zinc-blende ZnS (space group F-43m), Rh on Zn's site by r2SCAN meta-GGA => d_min(Rh–S), q = +2 2.28 Å, rhodium displacement from the lattice site in the +2 charge state 0.02 Å, d_min(Rh–S), q = +1 2.31 Å, rhodium displacement from the lattice site in the +1 charge state 0.03 Å, d_min(Rh–S), q = 0 2.39 Å, rhodium displacement from the lattice site in the 0 charge state 0.02 Å